DFT results

Crystal  System  Method  Remark  Result
M-phase (P21/c) ZrO2 (-101) film with 8 layers of metal ions and vacuum on both sides  2 O removed per 35 Å² of each surface, with 2 F added in place of each  LDA on r²SCAN+rVV10 geometries  not checked against measurements  surface energy γ (mean of both faces, relative to the crystal and free HF and H2O at 0 K) -0.49 J/m2; ΔE vs. bulk m-phase (P21/c) and free HF and H2O at 0 K -136.2 meV per cation; E(products) − E(reactants) per O replaced by 2 F when the clean slab reacts with HF and liberates H2O -2.220 eV; magnitude of the vacuum-level step across the film 0.00 eV
substrate-free HfO2 film with a thickness of 7 cation layers, cut parallel to the (010) plane of the polar Pca21 crystal  polar axis: c, adsorbates: none  PBEsol on r²SCAN+rVV10 geometries  not checked against measurements  surface energy γ (mean of both faces) 2.00 J/m2; total energy relative to the bulk m-phase (P21/c) 528.4 meV per cation; parent bulk phase energy with the monoclinic (P21/c) bulk set to zero 60.0 meV per cation; magnitude of the vacuum-level step across the film 0.18 eV
freestanding Hf0.5Zr0.5O2 membrane with (010) faces and 6 cation layers, derived from the antipolar orthorhombic Pbca polymorph  indices for lattice parameters 10.0, 5.2 and 5.1 Å, cation planes alternately Hf and Zr, ε_biaxial = -3%, pristine surfaces  PBEsol on r²SCAN+rVV10 geometries  not checked against measurements  surface energy γ (mean of both faces, relative to the equally strained crystal) 1.83 J/m2; E_rel (ref. bulk m-phase, P21/c, at zero strain) 562.0 meV per cation; parent-crystal energy at the film's strain, referenced to the bulk monoclinic P21/c phase at zero strain 106.9 meV per cation; magnitude of the vacuum-level step across the film 0.03 eV